* short-circuited Pt(111)/Hf$_{0.5}$Zr$_{0.5}$O$_{2}$(111)/Pt(111) capacitor with the film in the ferroelectric Pca2_1 phase, 6 cation planes thick, ordered alloy, fcc Pt strained to fit the film, abrupt single-domain model, polarization counted from cubic fluorite, with 1/2 O added for each outermost cation at its top interface, polarized away from the top interface, planes counted from the interface that the polarization points away from: r2SCAN+rVV10 (remark: not checked against measurements; an electrode reconstructed) average cation Bader charge in cation layer 1 2.66 e, average cation Bader charge in cation layer 2 2.68 e, average cation Bader charge in cation layer 3 2.67 e, average cation Bader charge in cation layer 4 2.67 e, average cation Bader charge in cation layer 5 2.67 e, average cation Bader charge in cation layer 6 2.58 e
* shorted thin-film capacitor of wurtzite-structured Al$_{0.67}$Sc$_{0.33}$N(0001) with Ta-terminated TaN(111) as top and bottom electrodes, 8 cation planes thick, ordered alloy with zigzag chains of the rarer cation, rock-salt TaN strained to fit the film, abrupt single-domain model, polarized from bottom to top, with one N moved from the film's outermost layer into the electrode at the top interface, one per 55 Å², neutral cell, planes counted from the interface that the polarization points away from: r2SCAN+rVV10 (remark: not checked against measurements; the electrode is strained by up to 5.4%; an electrode reconstructed; the defect may be spread over several sites) average cation Bader charge in cation layer 1 2.21 e, average cation Bader charge in cation layer 2 2.23 e, average cation Bader charge in cation layer 3 2.23 e, average cation Bader charge in cation layer 4 2.23 e, average cation Bader charge in cation layer 5 2.23 e, average cation Bader charge in cation layer 6 2.23 e
* a shorted capacitor of polar (Pca21) HfO2 (001) between Ti-ended TiN(111) electrodes, 8 cation planes thick, rock-salt TiN strained to fit the film, abrupt single-domain model, polarization counted from cubic fluorite, polarized from bottom to top, with one O moved from the film's outermost layer into the electrode at the top interface, one per 79 Å², neutral cell, planes counted from the interface that the polarization points away from: r2SCAN+rVV10 (remark: not checked against measurements; an electrode reconstructed; the defect may be spread over several sites) average cation Bader charge in cation layer 1 2.18 e, average cation Bader charge in cation layer 2 2.65 e, average cation Bader charge in cation layer 3 2.66 e, average cation Bader charge in cation layer 4 2.66 e, average cation Bader charge in cation layer 5 2.66 e, average cation Bader charge in cation layer 6 2.65 e
* a shorted capacitor of wurtzite Ga0.67Sc0.33N (0001) between Al-ended RhAl(001) electrodes, 8 cation planes thick, ordered alloy with zigzag chains of the rarer cation, CsCl-type RhAl strained to fit the film, abrupt single-domain model, planes counted from the interface that the polarization points away from: r2SCAN+rVV10 (remark: not checked against measurements) average cation Bader charge in cation layer 1 1.67 e, average cation Bader charge in cation layer 2 1.69 e, average cation Bader charge in cation layer 3 1.69 e, average cation Bader charge in cation layer 4 1.69 e, average cation Bader charge in cation layer 5 1.69 e, average cation Bader charge in cation layer 6 1.69 e
* a shorted capacitor of polar (Pca21) Hf0.5Zr0.5O2 (111) between Rh(111) electrodes, 6 cation planes thick, ordered alloy, fcc Rh strained to fit the film, abrupt single-domain model, polarization counted from cubic fluorite, with 1/2 H added for each outermost cation at its top interface, polarized away from the top interface, planes counted from the interface that the polarization points away from: r2SCAN+rVV10 (remark: not checked against measurements) average cation Bader charge in cation layer 1 2.62 e, average cation Bader charge in cation layer 2 2.67 e, average cation Bader charge in cation layer 3 2.67 e, average cation Bader charge in cation layer 4 2.67 e, average cation Bader charge in cation layer 5 2.67 e, average cation Bader charge in cation layer 6 2.54 e
* short-circuited Ag(111)/Hf$_{0.5}$Zr$_{0.5}$O$_{2}$(001)/Ag(111) capacitor with a polar Pca2_1 film, 8 cation planes thick, ordered alloy, fcc Ag strained to fit the film, abrupt single-domain model, polarization counted from cubic fluorite, polarized from bottom to top, with one O moved from the film's outermost layer into the electrode at the top interface, one per 79 Å², neutral cell, planes counted from the interface that the polarization points away from: r2SCAN+rVV10 (remark: not checked against measurements) average cation Bader charge in cation layer 1 2.58 e, average cation Bader charge in cation layer 2 2.66 e, average cation Bader charge in cation layer 3 2.67 e, average cation Bader charge in cation layer 4 2.67 e, average cation Bader charge in cation layer 5 2.67 e, average cation Bader charge in cation layer 6 2.67 e
* short-circuited Ru(0001)/Hf$_{0.5}$Zr$_{0.5}$O$_{2}$(111)/Ru(0001) capacitor with a polar Pca2_1 film, 6 cation planes thick, ordered alloy, hcp Ru strained to fit the film, abrupt single-domain model, polarization counted from cubic fluorite, with W in place of the metal of the electrode's first plane at its top interface, polarized toward the top interface, planes counted from the interface that the polarization points away from: r2SCAN+rVV10 (remark: not checked against measurements; the film became distorted at an interface) average cation Bader charge in cation layer 1 2.56 e, average cation Bader charge in cation layer 2 2.67 e, average cation Bader charge in cation layer 3 2.67 e, average cation Bader charge in cation layer 4 2.67 e, average cation Bader charge in cation layer 5 2.67 e, average cation Bader charge in cation layer 6 2.39 e
* a shorted capacitor of polar (Pca21) Hf0.5Zr0.5O2 (001) between Mo(110) electrodes, 8 cation planes thick, ordered alloy, bcc Mo strained to fit the film, abrupt single-domain model, polarization counted from cubic fluorite, polarized from bottom to top, with one added O atom between cation planes 3 and 4 from the bottom, one per 79 Å², neutral cell, planes counted from the interface that the polarization points away from: r2SCAN+rVV10 (remark: not checked against measurements) average cation Bader charge in cation layer 1 2.45 e, average cation Bader charge in cation layer 2 2.67 e, average cation Bader charge in cation layer 3 2.67 e, average cation Bader charge in cation layer 4 2.67 e, average cation Bader charge in cation layer 5 2.67 e, average cation Bader charge in cation layer 6 2.67 e
* short-circuited Ni(111)/Hf$_{0.5}$Zr$_{0.5}$O$_{2}$(001)/Ni(111) capacitor with a polar Pca2_1 film, d = 8 cation planes, ordered cation sublattice, fcc Ni strained to be commensurate with the film, one domain, abrupt junctions, P referred to cubic fluorite and pointing toward higher plane numbers: r2SCAN+rVV10 (remark: not checked against measurements) average cation Bader charge in cation layer 1 2.56 e, average cation Bader charge in cation layer 2 2.67 e, average cation Bader charge in cation layer 3 2.67 e, average cation Bader charge in cation layer 4 2.67 e, average cation Bader charge in cation layer 5 2.67 e, average cation Bader charge in cation layer 6 2.67 e
* a shorted capacitor of polar (Pca21) Hf0.5Zr0.5O2 (001) between W(110) electrodes, 8 cation planes thick, ordered alloy, bcc W strained to fit the film, single domain, polarization counted from cubic fluorite, with Ge in place of all the outermost cations at its top interface, polarized away from the top interface, planes counted from the interface that the polarization points away from: r2SCAN+rVV10 (remark: not checked against measurements; an interface reacted) average cation Bader charge in cation layer 1 1.57 e, average cation Bader charge in cation layer 2 2.68 e, average cation Bader charge in cation layer 3 2.67 e, average cation Bader charge in cation layer 4 2.67 e, average cation Bader charge in cation layer 5 2.67 e, average cation Bader charge in cation layer 6 2.67 e
* a shorted capacitor of wurtzite Al0.67Sc0.33N (0001) between W(110) electrodes, 8 cation planes thick, ordered alloy with zigzag chains of the rarer cation, bcc W strained to fit the film, abrupt single-domain model, with 1 N added for each outermost cation at its top interface, polarized away from the top interface, planes counted from the interface that the polarization points away from: r2SCAN+rVV10 (remark: not checked against measurements; an electrode reconstructed) average cation Bader charge in cation layer 1 2.22 e, average cation Bader charge in cation layer 2 2.23 e, average cation Bader charge in cation layer 3 2.23 e, average cation Bader charge in cation layer 4 2.23 e, average cation Bader charge in cation layer 5 2.23 e, average cation Bader charge in cation layer 6 2.23 e
* short-circuited Ir(111)/Hf$_{0.5}$Zr$_{0.5}$O$_{2}$(111)/Ir(111) capacitor with the film in the ferroelectric Pca2_1 phase, 6 cation planes thick, ordered alloy, fcc Ir strained to fit the film, abrupt single-domain model, polarization counted from cubic fluorite, polarized from bottom to top, with one O vacancy just under cation plane 3 from the bottom (by its place in the cubic fluorite), on a site that is threefold in the bulk, one per 45 Å², neutral cell, planes counted from the interface that the polarization points away from: r2SCAN+rVV10 (remark: not checked against measurements) average cation Bader charge in cation layer 1 2.57 e, average cation Bader charge in cation layer 2 2.66 e, average cation Bader charge in cation layer 3 2.64 e, average cation Bader charge in cation layer 4 2.67 e, average cation Bader charge in cation layer 5 2.67 e, average cation Bader charge in cation layer 6 2.52 e
* a shorted capacitor of polar (Pca21) ZrO2 (111) between Ru(0001) electrodes, 6 cation planes thick, hcp Ru strained to fit the film, abrupt single-domain model, polarization counted from cubic fluorite, with 1/2 O removed and 1/2 F added for each outermost cation at its top interface, polarized toward the top interface, planes counted from the interface that the polarization points away from: r2SCAN+rVV10 (remark: not checked against measurements) average cation Bader charge in cation layer 1 2.58 e, average cation Bader charge in cation layer 2 2.68 e, average cation Bader charge in cation layer 3 2.68 e, average cation Bader charge in cation layer 4 2.68 e, average cation Bader charge in cation layer 5 2.68 e, average cation Bader charge in cation layer 6 2.45 e
* short-circuited Mo(110)/HfO$_{2}$(001)/Mo(110) capacitor with a polar Pca2_1 film, 8 cation planes thick, bcc Mo strained to fit the film, abrupt single-domain model, polarization counted from cubic fluorite, with 1/2 O added for each outermost cation at its top interface, polarized away from the top interface, planes counted from the interface that the polarization points away from: r2SCAN+rVV10 (remark: not checked against measurements) average cation Bader charge in cation layer 1 2.58 e, average cation Bader charge in cation layer 2 2.65 e, average cation Bader charge in cation layer 3 2.65 e, average cation Bader charge in cation layer 4 2.65 e, average cation Bader charge in cation layer 5 2.66 e, average cation Bader charge in cation layer 6 2.66 e
* shorted thin-film capacitor of wurtzite-structured Al$_{0.67}$Sc$_{0.33}$N(0001) with Ti-terminated TiN(111) as top and bottom electrodes, 8 cation planes thick, ordered alloy with zigzag chains of the rarer cation, rock-salt TiN strained to fit the film, abrupt single-domain model, polarized from bottom to top, with one added N atom in the layer of cation plane 6 from the bottom, one per 55 Å², neutral cell, planes counted from the interface that the polarization points away from: r2SCAN+rVV10 (remark: not checked against measurements; the electrode is strained by up to 5.6%) average cation Bader charge in cation layer 1 2.15 e, average cation Bader charge in cation layer 2 2.23 e, average cation Bader charge in cation layer 3 2.23 e, average cation Bader charge in cation layer 4 2.23 e, average cation Bader charge in cation layer 5 2.23 e, average cation Bader charge in cation layer 6 2.23 e